Calculated properties

An O atom (neighbours Ga at 1.82 Å (which has 3 O), Ga at 1.89 Å (4 O), In at 2.22 Å (5 O); 2.98 Å from the defect) at an O vacancy (charge +2; the missing O was bonded to 1 Ga and 2 Zn; nearest metals Ga at 2.5 Å, Zn at 2.8 Å, Zn at 2.9 Å, In at 3.0 Å and Ga at 3.7 Å) in underdense amorphous InGaZnO$_4$ of density 4.75 g/cm³ was studied in r²SCAN with a full core hole (remark: such values missed their lab check; a learned potential made the glass), where its shift in the O K-edge absorption threshold with respect to the same atom without the defect equals -0.57 eV and its O K-edge XAS centroid shift vs. the same atom in the defect-free structure equals 0.06 eV.